Calculated properties

isolated slab of 6 cation layers cleaved from bulk rutile TiO2 (P42/mnm) along the (110) plane, 2×1 cell, bare, Al–F codoped (1 Al for Ti, 1 F for O) per 38 Å² cell, dopants in the second cation layer
functional: one-shot HSE06 on r²SCAN+rVV10 orbitals and geometries
remark: the same calculation in r2SCAN+rVV10 missed its lab check
segregation energy from the film's middle (negative if favorable): -0.205 eV per Al